Computed values

formula	functional	remark	E_bind (energy released on pairing) for neutral pair from neutral constituents [eV]
H-adatom-decorated Mo_W in isolated 1L 2H-WSe2	hybrid DFT (HSE06)	the same atoms are lower as another defect; not checked against measurements	0.21
Fe on Mo's site beside an adatom of H in free-standing monolayer 2H-MoS2	r²SCAN+rVV10	not checked against measurements	1.62
a vacancy of W beside an adatom of H in free-standing monolayer 2H-WS2	rev-vdW-DF2	not checked against measurements	2.24